Calculated properties

r2SCAN+D3(BJ)-ATM predicts that the (101) facet of red copper oxide (Cu<sub>2</sub>O) (space group P4<sub>3</sub>2<sub>1</sub>2) (7.0 Å thick) (remark: doubtful: the cells may differ in a second way, such as a distortion that only some of them made, so their differences needn't come from the stated change) has an IP of 5.0 eV. Experiment gives Cu2O (Pn-3m) an ionisation energy of 5.15 eV (photoemission threshold).
r²SCAN predicts that a two-dimensional structure of WMoSSe<sub>3</sub> (space group Pm) (1-layer slab) (remark: doubtful) has a CBM depth below vacuum of 4.1 eV.
EAM (force field) gives Co<sub>4</sub>Ni<sub>3</sub>Cu<sub>3</sub> (space group P3m1) a C<sub>44</sub> of 52.94 GPa and a Poisson's ratio from the Hill-averaged bulk and shear moduli of 0.308.
HSE predicts that the (11-20) surface of Rb2LiAlF6 (space group P-3m1) (11.7 Å film) has an average nearest-neighbor distance of 2.009 Å, a slab thickness between the outermost nuclei of 11.17 Å and a minimum distance between any two atoms of 1.804 Å.